Simulation summary

Q: What does LDA give for B20 PtAl (P213, cubic)?
A: The density of states within about 0.4 eV of the Fermi level is 0.242 states/eV per atom.

Q: What does HSE06@PBE give for a sheet of SnGeSe2S2?
A: The calculated band gap is 1.04 eV.

Task: estimate the LDA result for the RuCoSi2 (100) surface (P21, monoclinic) (13.8 Å film) (remark: doubtful: it includes the strain energy of another functional's geometry).
Answer: surface energy 2.93 J/m2

Q: What does PBE give for ε-Au3In?
A: The formation energy is -0.14 eV/atom.

Task: estimate the GFN1-xTB (tight binding) result for a neutral C vacancy (VC) (site 1 of 2) in Si2CGe (R3m, rhombohedral) (32-atom cell) (remark: doubtful: the average over energy may be far from the value at the Fermi level itself, and can even change the other way).
Answer: density of states within about 0.4 eV of the Fermi level 0.166 states/eV per atom

Q: What does HSE06 give for the Sc3AlN4 (11-20) surface (R-3m, rhombohedral) (4.7 Å film)?
A: The electron affinity is 2.88 eV.

Q: What does r2SCAN give for Sc3BIn (R-3m, rhombohedral) (remark: doubtful)?
A: The density of states within about 0.4 eV of the Fermi level is 0.706 states/eV per atom.

Task: estimate the HSE06@PBE result for the MgCd2SeTe2 (11-20) surface (P3m1, trigonal) (6.7 Å film).
Answer: ionization potential 5.94 eV

Q: What does LDA give for a neutral Ga antisite on the In site (GaIn) in InGaAs2 (P3m1, trigonal) (36-atom cell)?
A: The calculated gap between filled and empty levels is 0.000 eV.

Task: estimate the EAM (force field) result for the PtAu (11-20) surface (P-6m2, hexagonal) (9.7 Å film).
Answer: surface energy 1.57 J/m2

Task: estimate the PBE+D3(BJ) result for the GeSi5C2 (11-20) surface (R3m, rhombohedral) (6.5 Å film) (remark: doubtful: it includes the strain energy of another functional's geometry).
Answer: surface energy 1.08 J/m2

Task: estimate the WC result for a (10-10)-oriented film of zinc telluride (about 11 Å thick, with Se for the outermost Te).
Answer: ionization potential 5.40 eV

Task: estimate the PBE result for the PdAg3 (100) surface (Pnnm, orthorhombic) (10.0 Å film).
Answer: density of states within about 0.2 eV of the Fermi level 0.349 states/eV per atom

Task: estimate the PBE0 result for InGa3TeSe3 (P3m1, trigonal).
Answer: calculated widest gap near the Fermi level 1.849 eV and calculated gap between filled and empty levels 1.849 eV

Task: estimate the PBE result for the Ru2GeSi (100) surface (P21, monoclinic) (14.4 Å film).
Answer: mean distance to the nearest neighbour 2.438 Å, distance between the film's outermost nuclei 12.93 Å and shortest distance between two atoms 2.390 Å

Q: What does r2SCAN+D4 give for the alpha-calcium difluoride (111) surface (12.6 Å film)?
A: The electron affinity is 0.88 eV.

Task: estimate the vdW-DF-cx result for the PtNiGe2 (100) surface (Pmn21, orthorhombic) (3.6 Å film).
Answer: work function 5.03 eV

Task: estimate the PBE+D3(BJ) result for As on the S site (AsS) in Hf2SSeTe2 (P3m1, trigonal) (1 in 4).
Answer: lattice constant a 3.771 Å, lattice constant c 12.60 Å, mean distance from the doped site to its 3 nearest neighbours 2.615 Å and change in volume per atom -0.024 %

Task: estimate the LDA result for the (11-20) surface of delafossite LaCuO2 (R-3m) (7.7 Å film).
Answer: ionization potential 3.95 eV

Q: What does PBEsol give for Cd substituting for Cu in LiYCu4 (F-43m) (1 in 16)?
A: The substitution energy is 0.23 eV.

Q: What does PBEsol give for Zn on the Pt site (ZnPt) in L12 NiPt3 (16.7% Zn)?
A: The lattice constant a is 3.800 Å, the mean distance from the doped site to its 12 nearest neighbours is 2.687 Å and the change in volume per atom is -1.972 %.

Q: What does r2SCAN give for Nb2AsP (Imm2, orthorhombic)?
A: The lattice constant a is 3.378 Å, the lattice constant b is 3.419 Å and the lattice constant c is 11.62 Å.

Q: What does PBE give for Mn2NiAuSb2 (R3m, rhombohedral) (remark: doubtful: it includes the strain energy of another functional's geometry)?
A: The formation energy is 0.01 eV/atom.

Task: estimate the PBE result for Li8SnWO8 (P-1, triclinic).
Answer: formation energy -1.92 eV/atom

Task: estimate the rVV10 result for B substituting for Si (site 2 of 4) in Ge2Si (Pm) (1 in 8) (remark: doubtful: it includes the strain energy of another functional's geometry).
Answer: substitution energy 0.74 eV

Q: What does PBE give for N on the O site (NO) (site 1 of 2) in Na2TaNbO6 (R3, rhombohedral) (1 in 18)?
A: The net spin moment of the cell is 1 μB and the largest spin moment on one atom is 0.507 μB.

Task: estimate the MS2 result for the orthorhombic stannous sulfide (110) surface (Pnma, orthorhombic) (3.8 Å film).
Answer: electron affinity 4.24 eV
As measured, SnS (Pnma) has an electron affinity of 3.65 eV (single crystal, 300 K, XPS and IPES).

Q: What does PBEsol give for the CdZn4Te5 (11-20) surface (R3m, rhombohedral) (4.3 Å film)?
A: The calculated band gap is 2.27 eV.

Task: estimate the HSE06 result for pyrite titanium(IV) oxide.
Answer: calculated band gap 2.84 eV
When TiO2 (TiO2(B)) is measured, the band gap is 3.0 eV (n-type).

Task: estimate the HSE06@PBE result for a 2D sheet of rhombohedral moly disulfide (1 layer) (remark: doubtful: the step to a band edge, which was taken from another method's bands, may not hold here).
Answer: calculated band gap 2.33 eV

Task: estimate the rev-vdW-DF2 result for Te on the I site (TeI) in demicheleite-(I) (bismuth thioiodide) (1 in 8).
Answer: net spin moment of the cell 0.998 μB and largest spin moment on one atom 0.364 μB

Q: What does WC give for the (110) surface of galena (PbS) (Fm-3m) (10.6 Å film) (remark: doubtful: it includes the strain energy of another functional's geometry)?
A: The surface energy is 0.65 J/m2.